[rev-vdW-DF2//r²SCAN+rVV10] Cl2 adsorbed on amorphous InGaZnO4 with 6.9 OH per nm², coverage 0.86 per nm², intact (remark: not checked against measurements; one small patch, and a learned potential made the glass; the surface is metastable, as it has a lower form): binding energy to the surface (negative if bound) = -0.59 eV
[optB88-vdW//r²SCAN+rVV10] methylated a-SiO2 (SiOCH model) with 2.8 Si-CH3 and 1.4 OH per nm², reaction O-[C6H15Si]* + Ru(EtCp)2 → O-Ru(EtCp)* + [C6H15Si]EtCp (Ru(EtCp)2 = bis(ethylcyclopentadienyl)ruthenium) at a full inhibitor layer of butyl(dimethylamino)dimethylsilane (bound by SiMe2(nBu)(NMe2) + H* → SiC6H15* + C2H7N; 0.7 per nm²), surface cell area 1.45 nm² (remark: not checked against measurements; a higher saddle may lie on the way; from a constrained structure, not a true saddle; one patch of a glass that a learned potential made; the slab may have a lower form): apparent activation energy relative to the separated reactants = 2.80 eV, activation energy from the adsorbed state = 3.69 eV